Calculated properties

PBEsol predicts that the strontium chromium iron oxide Sr$_{4}$CrFeO$_{6}$ (C2/m) (under uniaxial strain of +1.6% in the [001] direction, other dimensions fixed) has a theoretical band gap of 0.00 eV. rev-vdW-DF2 gives Lu2NBi (P4/nmm) a theoretical band gap of 0.00 eV. HSE06 predicts that Y4Po3Te (Pm-3m) has a theoretical band gap of 0.00 eV. SCAN+rVV10 predicts that L10 NiFe (P4/mmm) (+2.25% shear strain between [001] and [100]) has a theoretical band gap of 0.00 eV. HSE06 gives the tin vanadium molybdenum sulfide SnVMoS$_{6}$ (P3m1) (under 4 GPa) a theoretical band gap of 0.00 eV. GAM gives the zirconium selenide Zr$_{5}$Se$_{4}$ (I4/m) a theoretical band gap of 0.00 eV. GW (G₀W₀@PBEsol) gives C$_{8}$H$_{10}$N$_{2}$ (P2$_{1}$/c) (under 8 GPa) a theoretical band gap of 8.05 eV. r2SCANh predicts that the scandium gallium oxide ScGaO$_{3}$ (Pmn2$_{1}$) has a theoretical band gap of 4.48 eV. BLYP gives the strontium silver zinc antimonide Sr$_{3}$Ag$_{2}$Zn$_{2}$Sb$_{4}$ (P-3m1) (+4.5% [1-100]/[0001] shear strain) a theoretical band gap of 0.00 eV. PBEsol+DMFT predicts that the Nb-Co-Cu compound Nb$_{6}$Co$_{5}$Cu (Immm) has a theoretical band gap of 0.00 eV. optPBE-vdW predicts that the Zr-Ag-In compound Zr$_{4}$AgIn$_{3}$ (P4/mmm) has a theoretical band gap of 0.00 eV. DD-r2SCANH gives ordered CsO$_{4}$I$_{0.5}$Br$_{0.5}$ (I-4m2) a theoretical band gap of 7.19 eV. DD-RSH-CAM gives Sc$_{2}$SrS$_{3}$O (Cmc2$_{1}$) (+1.5% isotropic strain within the (001) plane) a theoretical band gap of 2.53 eV. r²SCAN gives the Ti-Cr compound Ti$_{2}$Cr$_{3}$ (I4/mmm) a theoretical band gap of 0.00 eV. PBEsol predicts that the Mo-Ni compound Mo$_{2}$Ni (I4/mcm) (lattice parameters set to Nb$_{2}$Ni values) has a theoretical band gap of 0.00 eV. rev-vdW-DF2 gives AsP$_{3}$ (R3m) (-0.75% isotropic strain within the (0001) plane) (remark: doubtful: it relaxed to a cell whose proportions differ from the given one's by over 8%) a theoretical band gap of 0.00 eV. PBEsol predicts that Ga4AlInN6 (R3) (+1% biaxial strain in the (11-20) plane) has a theoretical band gap of 1.59 eV. HSE06 gives Hf3Si (I-4) a theoretical band gap of 0.00 eV. HSE06 predicts that Al$_{2}$InTlPo$_{4}$ (P4/mcc) has a theoretical band gap of 0.28 eV. HSE06+D3(BJ) gives Hf2Ta2S5Se3 (P3m1) (at 1.5 GPa) a theoretical band gap of 0.00 eV. HSE06 gives Mn3Ir (Pm-3m) a theoretical band gap of 0.00 eV. Experimentally, it has a band gap of 0 eV (L12 (AuCu3 type), metallic, no gap). PBEsol+D3 predicts that chalcopyrite magnesium silicon phosphide (I-42d) has a theoretical band gap of 1.21 eV. In the lab, MgSiP2 (I-42d) shows a band gap of 2.03 eV (chalcopyrite, 298 K, pseudodirect, E perpendicular to c, photoconductivity). HSE06 gives the indium lead antimonide InPbSb (P6$_{3}$mc) ((0001) in-plane biaxial strain of +3%, no out-of-plane cell relaxation) a theoretical band gap of 0.00 eV. PBEsol gives Al3S2 (R-3m) (on the lattice of Al3Se2) a theoretical band gap of 0.00 eV. r2SCANh predicts that Sc2SeO5 (Aem2) has a theoretical band gap of 4.69 eV. HSE06 predicts that the hafnium titanium germanide HfTiGe (P4/nmm) has a theoretical band gap of 0.00 eV. LDA predicts that PdCoNiAuIn6 (Pm) (+3% biaxial strain in the (001) plane) has a theoretical band gap of 0.00 eV. HSE06 gives the Mn-Fe-Co-Ni compound Mn$_{6}$Fe$_{3}$Co$_{2}$Ni (Cm) ((001) in-plane biaxial strain of +1.5%, no out-of-plane cell relaxation) a theoretical band gap of 0.00 eV. mTASK gives the strontium gold antimonide Sr$_{4}$Au$_{3}$Sb (I4/mmm) (+2% isotropic strain within the (001) plane) a theoretical band gap of 0.00 eV. r2SCAN+D3(BJ)-ATM predicts that the Ag-Pd-Al compound Ag$_{5}$PdAl$_{9}$ (R3) (+2.4% isotropic strain within the (10-10) plane) has a theoretical band gap of 0.00 eV. WC predicts that Ti3Ag2 (I4/mmm) has a theoretical band gap of 0.00 eV. HSE06 gives HfAuZn4 (P6/mmm) (-1.6% uniaxial strain along [0001]) a theoretical band gap of 0.00 eV.